Calculated properties

According to PET-MAD-S 1.6 (machine-learned potential), ZnCdSSe (P-6m2) (remark: without LO-TO splitting) has a top zone-centre optical mode of 266 1/cm.
According to optB88-vdW, PbZrY (P4/nmm) (remark: without LO-TO splitting) has a top zone-centre optical mode of 195 1/cm.
According to PBEsol, CdK2GeS4 (I-4) (cell parameters taken from K2CdGeSe4) (remark: without LO-TO splitting) has a top zone-centre optical mode of 344 1/cm.
According to r2SCAN, IrCoTi2Zr2Si4 (C222) (remark: without LO-TO splitting) has a top zone-centre optical mode of 521 1/cm.
According to r2SCAN, Bi2Mg2O7 (C2/m) (cell parameters taken from Mg2V2O7) (remark: without LO-TO splitting) has a top zone-centre optical mode of 1014 1/cm.
According to rev-vdW-DF2, GaTa2Ge (R3m) (remark: without LO-TO splitting) has a top zone-centre optical mode of 239 1/cm.
According to r2SCAN, AuAlSnS4 (I-4) (on the lattice of AgAlSnS4) (remark: without LO-TO splitting) has a top zone-centre optical mode of 441 1/cm.
According to PET-MAD-S 1.6 (machine-learned potential), PtSnSe4 (Imma) (remark: without LO-TO splitting) has a top zone-centre optical mode of 217 1/cm.
At the r2SCAN level, Mo2SrSi2C (P4/mmm) (+2.4% shear, axes [100] and [001]) (remark: without LO-TO splitting) shows a top zone-centre optical mode of 541 1/cm.
According to PBE0, Ca3SiF2 (Cmcm) (remark: without LO-TO splitting) has a top zone-centre optical mode of 449 1/cm.
At the PET-OMat-S (machine-learned potential) level, Mo5Ti2Ta (I4/mmm) (remark: without LO-TO splitting) shows a top zone-centre optical mode of 273 1/cm.
At the SevenNet-l3i5 (machine-learned potential) level, CsRbTeF6 (P3) (remark: without LO-TO splitting) shows a top zone-centre optical mode of 483 1/cm.
At the SOGGA level, BiZnCsBr6 (P312) (cell parameters taken from CsCdBiBr6) (remark: without LO-TO splitting) shows a top zone-centre optical mode of 166 1/cm.
At the HSE06 level, CsCl-type AlPd (+3.38% shear, axes [110] and [001]) (remark: without LO-TO splitting) shows a top zone-centre optical mode of 251 1/cm.
At the PBEsol level, CoLuPO (P4/nmm) (remark: without LO-TO splitting) shows a top zone-centre optical mode of 567 1/cm.
At the PBEsol level, AgSiAs (R3m) (remark: without LO-TO splitting) shows a top zone-centre optical mode of 452 1/cm.
According to LDA, Pb2CdI6 (P-31m) (-0.75% biaxial strain in the (0001) plane) (remark: without LO-TO splitting) has a top zone-centre optical mode of 130 1/cm.
According to PBEsol, YIn3Sc3N7 (R3m) (remark: without LO-TO splitting) has a top zone-centre optical mode of 604 1/cm.
According to PET-OMAD-S (machine-learned potential), AlIn4P4As (I-4m2) (pressure: 1 GPa) (remark: without LO-TO splitting) has a top zone-centre optical mode of 407 1/cm.
According to r2SCAN, ZrSe (P-6m2) (cell parameters taken from ZrTe) (remark: without LO-TO splitting) has a top zone-centre optical mode of 169 1/cm.
According to HSE06+D3(BJ), CCl2F2 (Fdd2) (remark: without LO-TO splitting) has a top zone-centre optical mode of 1177 1/cm.
According to HSE12s, Al2Rh3Mo (P4/mmm) (remark: without LO-TO splitting) has a top zone-centre optical mode of 400 1/cm.
According to PBEsol, Nb2WC2Si (P63/mmc) (remark: without LO-TO splitting) has a top zone-centre optical mode of 662 1/cm.
According to HSE06, CuAl2-type In2Ag (pressure: 1 GPa) (remark: without LO-TO splitting) has a top zone-centre optical mode of 182 1/cm.
At the r2SCAN level, GaAsS4 (I-4) (pressure: 4.5 GPa) (remark: without LO-TO splitting) shows a top zone-centre optical mode of 422 1/cm.
At the PET-OMat-S (machine-learned potential) level, Zr2Si (I4/mcm) (+1.6% isotropic strain within the (001) plane) (remark: without LO-TO splitting) shows a top zone-centre optical mode of 316 1/cm.
At the PET-OMAD-S (machine-learned potential) level, ordered Ba0.5Sr0.5 (Pm-3m) (remark: without LO-TO splitting) shows a top zone-centre optical mode of 90 1/cm.
At the r2SCAN level, Co3Fe (R-3m) (remark: without LO-TO splitting) shows a top zone-centre optical mode of 316 1/cm.
According to r2SCAN, Rb2CsAsF6 (R3) (remark: without LO-TO splitting) has a top zone-centre optical mode of 497 1/cm.
According to PBEsol, Cd3SnTe4 (I-42m) (remark: without LO-TO splitting) has a top zone-centre optical mode of 145 1/cm.
According to PBEsol, ZnPbTe2 (P-4m2) (remark: without LO-TO splitting) has a top zone-centre optical mode of 174 1/cm.
According to PBEsol, PdAu2Sn4 (R-3m) (remark: without LO-TO splitting) has a top zone-centre optical mode of 181 1/cm.